First-principles data

Q: What does RPBE give for C interstitial at the 1/3⟨11-20⟩{1-100} edge dislocation in hexagonal Co (P63/mmc) (b = 1/3⟨11-20⟩, ξ ∥ [0001], gliding on (1-100), periodic images of the defect 8.2 Å apart along the line)?
A: The distance between C and its closest neighboring atom in the bulk is 1.86 Å, the net charge on the carbon atom from Löwdin population analysis, in the bulk is -0.98 e and the Hirshfeld magnetic moment of C in the bulk is 0.07 μ_B.

Q: What does DFT (PBEsol) give for interstitial carbon atom at the 1/2⟨111⟩ screw dislocation in cubic Nb (Im-3m) (b = 1/2⟨111⟩, ξ ∥ ⟨111⟩, defect repeated periodically every 8.5 Å along the line)?
A: The C nearest-neighbour distance at the dislocation core is 2.09 Å, the Löwdin charge on C at the dislocation core is -0.66 e, the core-centre distance of the minimum-energy site is 3.7 Å and the percentage excess in Voronoi volume at its preferred site in the pristine core is 1.1 %.